Compound	System	Method	Remark	Standard deviation over atoms of the initial-state In 1s shift [eV]	Lowest initial-state In 1s binding-energy shift (relative to their mean) [eV]	Highest initial-state In 1s binding-energy shift (relative to their mean) [eV]
amorphous In-Ga-Zn oxide (In:Ga:Zn = 1:3:2)	12 In atoms, defect-free, quenched sample 8	DFT (r2SCAN)	not checked against measurements; a learned potential made the glass	0.22	-0.30	0.46